First-principles data

Crystal; Space group; System; Theory; Remark; Result; measured
Ge3Si; P-4m2; -; GFN1-xTB (tight binding); -; "elastic constant C44 43.83 GPa; Voigt-Reuss-Hill Poisson ratio ν_VRH 0.286; calculated Vickers hardness (empirical relation) 5.473 GPa; longitudinal sound velocity vl (polycrystalline) 5.298 km/s; polycrystalline transverse sound velocity 2.902 km/s; Debye temperature (elastic) 335.3 K"; -
NbWS4; P-6m2, hexagonal; -; r2SCAN+rVV10; -; formation energy -1.08 eV per atom; -
TaNb2VC2; Cm; +2.4% uniaxial strain along [100]; r²SCAN; -; "longest Ta bond length in the first coordination shell 2.168 Å; ⟨ε⊥⟩ -0.785 %"; -
KLaZr2O6; P4/mmm, tetragonal; with the lattice vectors of KLaTi2O6; LDA; -; "average nearest-neighbor distance ⟨dNN⟩ 2.074 Å; average nearest-neighbor distance at the 6-coordinate Zr site 1.947 Å"; -
GeSi2O6; C2; -1.5% uniaxial strain along [001]; r²SCAN; -; me* 0.53 m_e; -
CoAl; R-3m; +1% biaxial strain in the (0001) plane; PBE; -; out-of-plane strain normal to (0001) -0.446 %; -
NbV3O8; Cmmm, orthorhombic; -; SCAN; -; "DOS near EF (about ±0.4 eV) 0.371 states/eV per atom; spin polarization near the Fermi level 99.94 %; largest single-site spin moment (m_max) 1.379 μB"; -
MgB2I8; P-3m1, trigonal; -; PBE+D3(BJ); -; formation energy -0.39 eV per atom; -
MnFeNi6; P4/mmm, tetragonal; -; SevenNet-0 (machine-learned potential); -; formation energy -0.04 eV per atom; -
Li2BiGaO4; P-3m1; -; MACE-MPA-0 (machine-learned potential); -; lowest zone-center optical phonon frequency (negative if imaginary) -146.1 1/cm; -
Ga2CO; P3m1, trigonal; -; PBE; -; DOS near EF (about ±0.2 eV) 0.126 states/eV per atom; -
Sc2SeTe2; -; sheet, -1.2% uniaxial strain in its plane, at right angles to a shortest lattice vector; PBEsol; doubtful; E_vac − E_CBM 4.80 eV; -
Sn2Si4CGe5; P1, triclinic; -; PET-OMAD-S (machine-learned potential); -; "G_Hill 41.00 GPa; Hill-averaged Young's modulus 103.7 GPa; Voigt-Reuss-Hill Poisson ratio ν_VRH 0.264; calculated Vickers hardness (empirical relation) 6.192 GPa; longitudinal sound velocity vl (polycrystalline) 5.191 km/s; polycrystalline transverse sound velocity 2.938 km/s"; -
wurtzite CuI; P63mc; -; GFN1-xTB (tight binding); -; lowest zone-center optical phonon frequency (negative if imaginary) 44.45 1/cm; -
half-Heusler MgNiBi; F-43m, cubic; -; PBEsol; -; "cell parameter a 6.173 Å; calculated density 8.245 g/cc; average nearest-neighbor distance ⟨dNN⟩ 2.673 Å"; a = 6.162 Å (MgAgAs type)
GaB3N3P; P3m1, trigonal; with the lattice vectors of AlB3N3P; HSE06@PBE; -; theoretical energy band gap 1.30 eV; -